* WVTi (P3m1): PBEsol (remark: without LO-TO splitting) maximum zone-center phonon frequency (no LO-TO splitting) 227 cm⁻¹
* YLiTe2 (P-3m1): SG4 elastic tensor component C13 14.74 GPa, elastic tensor component C33 64.01 GPa, elastic tensor component C44 26.73 GPa, Poisson's ratio (Hill) 0.206, longitudinal wave velocity of the polycrystalline aggregate 3.595 km s⁻¹, shear sound speed (polycrystalline) 2.188 km s⁻¹
* MgSn2HgTe4 (P2/m): PBEsol density of states within about 0.2 eV of the Fermi energy 0.300 states/eV per atom, G_Hill 17.81 GPa, E_Hill 47.70 GPa, Poisson's ratio (Hill) 0.340, longitudinal wave velocity of the polycrystalline aggregate 3.232 km s⁻¹, shear sound speed (polycrystalline) 1.593 km s⁻¹
* chalcopyrite ZnSiP2: r²SCAN min. optical phonon freq. at Γ (imag. as negative) 109.3 cm⁻¹
* AlAgY (P-6m2): r²SCAN bulk resistivity × MFP, c direction 18.22 10⁻¹⁶ Ω m²
* RbAg2AuS2 (C2/m), +1.6% biaxial strain in the (010) plane, other dimensions held: PBEsol min. optical phonon freq. at Γ (imag. as negative) 41.26 cm⁻¹, mean electronic dielectric constant ε_∞ 5.396, directionally averaged long-wavelength refractive index 2.323
* InAsS (P21/m), +0.8% uniaxial strain along [100]: HSE06 mean atomic volume 23.0 Å³/atom
* WC-type ZrTe: MGGAC theoretical electronic band gap 0.00 eV
* CdSr2O3 (Immm): r²SCAN+D3(BJ) mean atomic volume 15.5 Å³/atom
* AlIn3Sb3As (Pmm2): HSE06 crystal density 5.319 g/cm3, mean distance to the closest neighbouring atom 2.676 Å, cell length a 4.464 Å, lattice parameter b 8.998 Å, unit-cell parameter c 6.308 Å, average distance from As to its 4 nearest neighbors 2.620 Å
* MoSi2-type AlAu2, ε_biax = +1% in the (001) plane, all other strains zero: SOGGA (remark: without LO-TO splitting) maximum zone-center phonon frequency (no LO-TO splitting) 197 cm⁻¹
* Cu3Au-type Pt3Mn: PBEsol+SOC density of states within about 0.2 eV of the Fermi energy 0.862 states/eV per atom, largest atomic spin magnetic moment 3.704 μB, maximum absolute site-resolved orbital moment m_orb 0.016 μB; vs experimental value: ordered moment = 3.6 μB (for Mn)
* Zn2MgS3 (P-3m1): r²SCAN crystal density 4.169 g/cm3, mean distance to the closest neighbouring atom 2.545 Å, cell length a 3.615 Å, unit-cell parameter c 8.841 Å, average of the 6 shortest interatomic distances from the S site 2.555 Å
* CdZn3Ca2Se2Te4 (C2): PBEsol (remark: doubtful) mean electronic dielectric constant ε_∞ 7.030, directionally averaged long-wavelength refractive index 2.651
* Sc3In2P4N (Cm): SOGGA (remark: doubtful: it includes the strain energy of another functional's geometry) formation energy -0.78 eV/atom
* Ba2CuO3 (Immm), -0.75% biaxial strain in the (001) plane: r²SCAN mean atomic volume 16.9 Å³/atom
* Al2Cs2N2S (C2/m): PBEsol K_0 43 GPa
* BiTlLi2I4Br2 (P1): HSE06 theoretical electronic band gap 3.13 eV
* AlCo2FeC (P4/mmm), (100) biaxial strain, ε = -1%: r²SCAN min. optical phonon freq. at Γ (imag. as negative) 119.9 cm⁻¹
* CoBaAsO6 (P312), keeping the BaRhAsO6 lattice: SOGGA largest atomic spin magnetic moment 1.228 μB
* CoMoNb2 (P4/mmm), +2.4% [001] uniaxial strain: TASK density of states within about 0.2 eV of the Fermi energy 0.589 states/eV per atom, average band velocity magnitude at E_F 4.187 10⁵ m/s, spin polarisation near the Fermi level 44.33 %, largest atomic spin magnetic moment 1.683 μB
* AlGa2P2As (Cm), +1.6% [100] uniaxial strain: PET-OMAD-S (machine-learned potential) E(ε) − E(0) 1.823 meV/atom, uniaxial tensile stress (negative in compression) 1.760 GPa
* Cu2InSb (R-3m): MS0 formation energy 0.16 eV/atom
* Ga2BP3 (Imm2): MACE-MPA-0+D3(BJ) (machine-learned potential) G_Hill 44.64 GPa, E_Hill 114.9 GPa, Poisson's ratio (Hill) 0.287, Vickers hardness H_V from an empirical formula 6.740 GPa, longitudinal wave velocity of the polycrystalline aggregate 6.122 km s⁻¹, shear sound speed (polycrystalline) 3.346 km s⁻¹
* Mg2Zn3Al (R-3m), -1.6% biaxial strain in the (0001) plane: N12 (remark: doubtful) E(ε) − E(0) 3.139 meV/atom
* BaSr3Co2Pd2N2 (Fmmm), +1% biaxial strain in the (010) plane: r²SCAN min. optical phonon freq. at Γ (imag. as negative) -32.89 cm⁻¹
* MgCd4S4Se (R3m): PBEsol theoretical electronic band gap 0.82 eV
* Zn3Mg2SSe4 (R3m): TASK m_e* 0.23 mₑ
* Sc2TiAl (Fm-3m): PET-OMat-S (machine-learned potential) formation energy -0.15 eV/atom
* PbPt3Ti3Si2 (Imm2), keeping the Ti3Pt3GeSi2 lattice: AM05 theoretical smallest direct gap 1.067 eV
* Ag2B2TeS2Se (C2): TPSS mean atomic volume 18.4 Å³/atom
* Ba2HgO2Br2 (C2/m): HSE06 mean atomic volume 26.8 Å³/atom